Computed values

Calculations on a Zn atom (neighbours O at 1.95, 1.99 and 2.01 Å; H at 1.63 Å; nearest metal Zn at 2.81 Å; 1.63 Å from the defect) at an O vacancy holding one H (charge -1; as H on metal; the missing O was bonded to 4 Zn; nearest metals Zn at 1.8 Å, Zn at 1.9 Å, Zn at 2.2 Å, Zn at 2.8 Å and Zn at 3.4 Å) in amorphous In-Zn oxide (In:Zn = 1:5) with LAK ΔSCF on r2SCAN geometries (remark: not checked against measurements; a learned potential made the glass; it may ionize in a larger cell; metals trap two of the electrons, and in HSE06 such forms are almost never as stable as charge +1; without the cell's charged background, about 0.2 eV higher per unit of positive charge) yield a core-level Zn 2p binding-energy shift (relative to its element's mean in the defect-free film) of -0.13 eV.

With rev-vdW-DF2//r2SCAN+rVV10, we obtain for ZrCl4 adsorbed on amorphous HfO2 with 6.7 F per nm² (coverage 0.84 per nm², intact) (remark: not checked against measurements; one small patch, and a learned potential made the glass; the surface is metastable, as it has a lower form; a bond of the surface opens) an adsorption energy (negative if bound) of -1.75 eV.

Calculations on the Mn–Rb pair (neutral atoms, isolated) (pair energy minus the sum of the isolated-atom energies, lowest state found) with scalar-relativistic CCSD(T) (remark: not checked against measurements) yield an interaction energy (3.5 Å apart) of -0.017 eV.

Calculations on one additional F atom incorporated in an amorphous Mo$_{2}$C matrix (in one cell, at the highest saddle of the easiest endless path, with nearby atoms Mo 2.09, Mo 2.16, Mo 2.20, Mo 2.44, Mo 2.55 Å away) with r2SCAN (remark: a learned potential made the glass) yield a Bader charge of F of -0.82 e, a rough partial volume of F of 8.4 Å³ and a largest displacement of a host atom (one of C) of 0.95 Å.

Calculations on the gas-phase reaction WCl4 + H2 → WHCl3 + HCl with CCSD(T)//PBE0-D3(BJ) (remark: not checked against measurements; oxidative addition wasn't searched) yield an activation enthalpy at 298 K (one step, from separated reactants) of 123.7 kJ/mol.

Calculations on the reaction O-H* + O-SiHCl2* → (O)2SiHCl* + HCl (later ligand exchange; following O-H* + SiHCl3 → O-SiHCl2* + HCl; the grafted Si is bonded to one O of the surface) on amorphous SiO$_{2}$ with 4.1 OH/nm² (periodic surface cell, 1.45 nm²) with transition-state theory on ωB97M-V//r2SCAN+rVV10 with a CCSD(T) cluster correction (remark: r2SCAN+rVV10 missed its lab check on barriers; one patch of a glass that a learned potential made) yield a log10 of the rate constant of crossing the barrier in s⁻¹ (100 °C) of -4.0, a log10 of the rate constant of crossing the barrier in s⁻¹ (200 °C) of -0.7, a log10 of the rate constant of crossing the barrier in s⁻¹ (300 °C) of 1.4 and a log10 of the rate constant of crossing the barrier in s⁻¹ (400 °C) of 2.9.

Calculations on HexSH adsorbed on diamond(100)-(2×1), with one H on each dimer atom (coverage 0.99 × 10¹⁴ cm⁻², molecular state) with rev-vdW-DF2//r2SCAN+rVV10 (remark: not checked against measurements) yield an adsorption energy (negative if bound) of -0.53 eV.

Calculations on polar orthorhombic (Pca21) HfO2 with Gd on 6.25% of the cation sites and compensating vacancies on 1.56% of the O sites ((111) film at +2% biaxial strain, one quasi-random Hf30Gd2O63 cell) with PBEsol (remark: not checked against measurements) yield a lattice constant a of 5.288 Å, a lattice constant b of 5.080 Å and a lattice constant c of 5.107 Å.

With r2SCAN, we obtain for a Zn atom (neighbours O at 1.89, 1.89 and 1.93 Å; H at 1.86 Å; nearest metal Zn at 2.86 Å; 1.86 Å from the defect) at interstitial H (charge 0; as H on metal; nearest metals Zn at 1.7 Å, Zn at 1.9 Å, Zn at 2.7 Å, In at 2.8 Å and Zn at 2.8 Å) in a-InGaZnO (In:Ga:Zn = 1:3:2) (remark: a learned potential made the glass; the isotropic part lacks core polarization; this form is never the stable one in HSE06) an isotropic ⁶⁷Zn hyperfine coupling of -37.4 MHz, a principal ⁶⁷Zn hyperfine value (smallest in size) of -27.3 MHz, a principal ⁶⁷Zn hyperfine value (middle in size) of -37.0 MHz and a principal ⁶⁷Zn hyperfine value (largest in size) of -47.8 MHz.

Calculations on a H interstitial defect in periclase (magnesium oxide) (1×10²⁰ cm⁻³ of defects in the -1 charge state, neglecting phonon-carrier scattering) with r2SCAN + T-matrix and Boltzmann transport (remark: this method missed its lab check on dopants that give free carriers; the defect's scattering is probably a little low) yield a lattice thermal conductivity at 300 K (with only the defect's force-constant change, as if it had no mass) of 40.5 W/(m K).

Calculations on an O atom (bonded to 2 In and 2 Zn; 2.54 Å from the defect) at an O vacancy holding two H (charge 0; as two H on metals; the missing O was bonded to 2 In and 1 Zn; nearest metals Zn at 1.9 Å, In at 2.0 Å, In at 2.1 Å, In at 3.1 Å and In at 3.4 Å) in amorphous In-Zn mixed oxide with a molar In-to-Zn ratio of 1:1 with LAK on r2SCAN geometries (remark: such values missed their lab check; a learned potential made the glass; includes a lasting rearrangement of the glass) yield a quadrupole coupling C_Q of ¹⁷O of -2.17 MHz.

With PBE0-D3(BJ)//ωB97X-D3(BJ), we obtain for the silylation channel of the gas-phase Rh(CH$_{2}$CHCH$_{2}$)$_{3}$ + SiH$_{4}$ reaction leading to Rh(CH$_{2}$CHCH$_{2}$)$_{2}$(SiH$_{3}$) + CH$_{3}$CHCH$_{2}$ (remark: not checked against measurements) a reaction enthalpy at 298 K of -55.7 kJ/mol.

With PBE0-D3(BJ)//ωB97X-D3(BJ), we obtain for the reaction RuOCl(g) + e⁻ → RuO(g) + Cl⁻(g) (remark: not checked against measurements; a ground state's spin is unsure) a thermochemical threshold energy at 0 K of 0.09 eV.

Calculations on the gas-phase dissociative ionization e⁻ + Si(O)Me → SiMe + O⁺ + 2 e⁻ with r2SCAN-D4//ωB97X-D3(BJ) (remark: not checked against measurements) yield a thermochemical threshold energy at 0 K of 20.00 eV.

Calculations on HCO* → CH* + O* on Si-precovered Co/Si-terminated CoSi(100) (13.7 Si/nm²) (cell cross-section 1.17 nm^2) with RPBE//rev-vdW-DF2 (remark: the barrier may be far too high, as the path may not begin at the reactant's lowest pose; the clean surface's value is doubtful) yield an energy of the transition state less that on the clean surface, both relative to the gas of 0.05 eV.

Calculations on the etch step *RuO2 + *Cl → RuO2Cl(g) (the Ru is an adatom, and takes Cl from the terrace) on (0001) surface of ruthenium carrying 1.0 Cl per nm² on the terrace (1.01 nm^2 surface supercell) with transition-state theory on RPBE//r2SCAN+rVV10 (remark: not checked against measurements; a structure isn't fully relaxed; its electronic state is in doubt; the products lie above the transition state) yield a log10 of the rate constant of crossing the barrier in s⁻¹ (from the start of the path, 25 °C) of -3.8, a log10 of the rate constant of crossing the barrier in s⁻¹ (from the start of the path, 250 °C) of 3.7 and a log10 of the rate constant of crossing the barrier in s⁻¹ (from the start of the path, 600 °C) of 7.7.